C (Fd-3m), vacancy of C next to interstitial H, net spin 1 μB at charge 0 and 2 μB at charge -1 | HSE06 (remark: may be a broken-symmetry spin state; such values missed their lab check) | relaxation energy (charge 0, from the geometry of charge -1) 0.11 eV | Huang Rhys factor (charge 0, from the geometry of charge -1) 1.3 | effective phonon energy (charge 0, along the 0/-1 configuration coordinate) 87 meV | relaxation energy (charge -1, from the geometry of charge 0) 0.10 eV | Huang Rhys factor (charge -1, from the geometry of charge 0) 1.2 | effective phonon energy (charge -1, along the 0/-1 configuration coordinate) 85 meV
rutile TiO2 (P42/mnm), Cr on Ti's site, net spin 0 μB at charge +2 and 1 μB at charge +1 | r2SCAN (remark: a lower electronic state was found; depends on the cell's size; such values missed their lab check) | relaxation energy (charge +2, from the geometry of charge +1) 0.93 eV | Huang Rhys factor (charge +2, from the geometry of charge +1) 24 | effective phonon energy (charge +2, along the +2/+1 configuration coordinate) 31 meV | relaxation energy (charge +1, from the geometry of charge +2) 0.94 eV | Huang Rhys factor (charge +1, from the geometry of charge +2) 36 | effective phonon energy (charge +1, along the +2/+1 configuration coordinate) 21 meV
3C-SiC (F-43m), Mo on Si's site, net spin 0 μB at charge +2 and 1 μB at charge +1 | HSE06 (remark: such values missed their lab check) | relaxation energy (charge +2, from the geometry of charge +1) 0.33 eV | Huang Rhys factor (charge +2, from the geometry of charge +1) 3.8 | effective phonon energy (charge +2, along the +2/+1 configuration coordinate) 79 meV | relaxation energy (charge +1, from the geometry of charge +2) 0.33 eV | Huang Rhys factor (charge +1, from the geometry of charge +2) 3.9 | effective phonon energy (charge +1, along the +2/+1 configuration coordinate) 79 meV
CuAu-ordered Ga0.5Al0.5As, substitutional K on the Ga site (KGa), ordered alloy | DD-RSH-CAM (remark: a charge may not be stable; unreliable, as a larger cell changes the relaxation energy greatly) | relaxation energy (hole capture at charge -2) 0.21 eV | mean phonon energy (hole capture at charge -2) 22 meV
β-gallium oxide (C2/m), substitutional Pb on the Ga site (PbGa), 6-fold O-coordinated Ga site, mean distance 2.00 Å, total magnetic moment 1 μB for q = 0 and 0 μB for q = -1 | HSE06 (remark: one charge is never the lowest (negative U); such values missed their lab check) | relaxation energy (charge 0, from the geometry of charge -1) 1.07 eV | Huang Rhys factor (charge 0, from the geometry of charge -1) 25 | effective phonon energy (charge 0, along the 0/-1 configuration coordinate) 37 meV | relaxation energy (charge -1, from the geometry of charge 0) 1.01 eV | Huang Rhys factor (charge -1, from the geometry of charge 0) 24 | effective phonon energy (charge -1, along the 0/-1 configuration coordinate) 36 meV
sapphire (alumina), defect pair of substitutional Ga on the Al site and a H interstitial defect (Ga_Al–H_i), net spin moment: 1 μB for charge -2, 0 μB for charge -3, metastable defect configuration for charge -3 | r2SCAN (remark: the pair isn't bound at some charges; one charge would lose its carrier to a band; from an extrapolated curve; such values missed their lab check) | relaxation energy (charge -3, from the geometry of charge -2) 1.23 eV | Huang Rhys factor (charge -3, from the geometry of charge -2) 19
bixbyite indium oxide (Ia-3), substitutional C on the O site (CO), net spin moment: 0 μB for charge +6, 1 μB for charge +5 | DD-r2SCAN (remark: it has rearranged away from the named sites; one charge is never the lowest (negative U); an unsure charge correction; from an extrapolated curve; such values missed their lab check) | relaxation energy (charge +5, from the geometry of charge +6) 0.57 eV | Huang Rhys factor (charge +5, from the geometry of charge +6) 22
monoclinic zirconia, substitutional Cl on the O site (ClO), 3-fold Zr-coordinated O site, mean distance 2.09 Å, total magnetic moment 0 μB for q = +1 and 1 μB for q = 0 | HSE06 (remark: such values missed their lab check) | relaxation energy (charge +1, from the geometry of charge 0) 0.88 eV | Huang Rhys factor (charge +1, from the geometry of charge 0) 18 | effective phonon energy (charge +1, along the +1/0 configuration coordinate) 41 meV | effective phonon energy (charge 0, along the +1/0 configuration coordinate) 37 meV
zinc-blende ZnS, missing S atom (VS), net spin moment: 1 μB for charge -1, 0 μB for charge -2 | HSE06 (remark: such values missed their lab check) | relaxation energy (charge -1, from the geometry of charge -2) 0.56 eV | Huang Rhys factor (charge -1, from the geometry of charge -2) 30 | effective phonon energy (charge -1, along the -1/-2 configuration coordinate) 17 meV | relaxation energy (charge -2, from the geometry of charge -1) 0.59 eV | Huang Rhys factor (charge -2, from the geometry of charge -1) 27 | effective phonon energy (charge -2, along the -1/-2 configuration coordinate) 20 meV
monoclinic HfO2 (P21/c), C on O's site next to La on Hf's site, on the O site with 4 Hf neighbours at a mean 2.20 Å, net spin 1 μB at charge 0 and 0 μB at charge -1 | DD-r2SCAN (remark: such values missed their lab check) | relaxation energy (charge 0, from the geometry of charge -1) 1.19 eV | Huang Rhys factor (charge 0, from the geometry of charge -1) 32 | effective phonon energy (charge 0, along the 0/-1 configuration coordinate) 32 meV | relaxation energy (charge -1, from the geometry of charge 0) 1.15 eV | Huang Rhys factor (charge -1, from the geometry of charge 0) 32 | effective phonon energy (charge -1, along the 0/-1 configuration coordinate) 30 meV
beta-silicon nitride, defect pair of substitutional Mg on the Si site and Si on the N site (MgSi–SiN), N sublattice position coordinated by 3 Si atoms, mean separation 1.74 Å, total spin magnetization 1 μB (charge state +2), 0 μB (charge state +1), metastable state of the +1 defect | HSE06 (remark: it has rearranged away from the named sites; a lower electronic state was found; such values missed their lab check) | relaxation energy (charge +2, from the geometry of charge +1) 0.93 eV | Huang Rhys factor (charge +2, from the geometry of charge +1) 29 | effective phonon energy (charge +2, along the +2/+1 configuration coordinate) 26 meV | relaxation energy (charge +1, from the geometry of charge +2) 0.94 eV | Huang Rhys factor (charge +1, from the geometry of charge +2) 22 | effective phonon energy (charge +1, along the +2/+1 configuration coordinate) 35 meV
wurtzite zinc oxide, defect pair of substitutional Ga on the Zn site and a missing O atom (GaZn–VO), net spin moment: 0 μB for charge +3, 1 μB for charge +2, metastable defect configuration for charge +2 | DD-r2SCAN (remark: one charge is never the lowest (negative U); the pair isn't bound at some charges; from an extrapolated curve; such values missed their lab check) | relaxation energy (charge +2, from the geometry of charge +3) 1.00 eV | Huang Rhys factor (charge +2, from the geometry of charge +3) 53
α-germanium, defect pair of Bi on a lattice site and P on a lattice site (BiGe–PGe), net spin moment: 1 μB for charge +1, 0 μB for charge 0 | DD-r2SCAN (remark: one charge is never the lowest (negative U); it has rearranged away from the named sites; from an extrapolated curve; such values missed their lab check) | relaxation energy (charge +1, from the geometry of charge 0) 0.61 eV | relaxation energy (charge 0, from the geometry of charge +1) 0.39 eV
zinc-blende gallium phosphide, interstitial P (P_i), net spin moment: 1 μB for charge 0, 0 μB for charge -1 | HISS (remark: such values missed their lab check) | relaxation energy (charge 0, from the geometry of charge -1) 0.36 eV | Huang Rhys factor (charge 0, from the geometry of charge -1) 26 | effective phonon energy (charge 0, along the 0/-1 configuration coordinate) 13 meV | relaxation energy (charge -1, from the geometry of charge 0) 0.36 eV | Huang Rhys factor (charge -1, from the geometry of charge 0) 19 | effective phonon energy (charge -1, along the 0/-1 configuration coordinate) 18 meV
2H-tungsten diselenide (P63/mmc), substitutional Cl on the Se site (ClSe), net spin moment: 0 μB for charge +1, 1 μB for charge 0 | HISS (remark: such values missed their lab check) | relaxation energy (charge +1, from the geometry of charge 0) 0.48 eV | Huang Rhys factor (charge +1, from the geometry of charge 0) 18 | effective phonon energy (charge +1, along the +1/0 configuration coordinate) 27 meV | relaxation energy (charge 0, from the geometry of charge +1) 0.17 eV | Huang Rhys factor (charge 0, from the geometry of charge +1) 11 | effective phonon energy (charge 0, along the +1/0 configuration coordinate) 15 meV
ordered Hf0.5Zr0.5O2 (Pc), defect pair of substitutional Ta on the Hf site and a H interstitial defect (Ta_Hf–H_i), net spin moment: 0 μB for charge +2, 1 μB for charge +1 | HSE06 (remark: one charge is never the lowest (negative U); the pair isn't bound at some charges; such values missed their lab check) | relaxation energy (charge +2, from the geometry of charge +1) 0.94 eV | Huang Rhys factor (charge +2, from the geometry of charge +1) 18 | effective phonon energy (charge +2, along the +2/+1 configuration coordinate) 47 meV | relaxation energy (charge +1, from the geometry of charge +2) 0.86 eV | Huang Rhys factor (charge +1, from the geometry of charge +2) 16 | effective phonon energy (charge +1, along the +2/+1 configuration coordinate) 44 meV